formula; case; theory; remark; result
Si(110) covered with adsorbed hydrogen; "reaction GeH3SiH3(g) + H* → SiH3* + GeH4(g) (exchange with a surface group; the molecule's Si atom gives one of its own H atoms to the leaving group, and takes the surface's) at a surface Si atom, slab area 1.25 nm² per cell"; r2SCAN+rVV10; its k-points omit Γ, so the gap may be too wide; E_LUMO − E_vac of the slab after reaction, with any gaseous byproduct removed -3.26 eV
amorphous SiO2 with 4.1 OH per nm²; "etch step (*O)SiF3 + H2(g) → *OH + SiHF3(g) (H2 breaking the last Si-O back bond; once the site has reacted with 2 HF), at the Si that starts bonded to F at 1.56, F at 1.57, F at 1.57 and O at 1.60 Å, whose 1.60 Å bond breaks, 1.45 nm² cell"; HSE06-D3(BJ)//r2SCAN+rVV10; "one patch of a glass that a learned potential made; one site of one small amorphous model; the surface is metastable, as it has a lower form"; vacuum-referenced energy of the slab's lowest unoccupied state after reaction and desorption of any volatile product -1.56 eV